According to RPBE, Sb diffusion along the coincidence interface between Ru (0001) and the Ti-terminated (111) face of TiN (matched at 16:13 surface cells, rotated by 13.9°, TiN strained by 0.3% and 0.3%) (remark: the same calculation in r2SCAN missed its lab check; an idealized interface) has an energy of Sb in the substitutional position above its ground-state configuration there of 0.00 eV and a relative energy of the substitutional Sb–vacancy pair on Ru sites, referenced to the most stable Sb state there of 1.22 eV.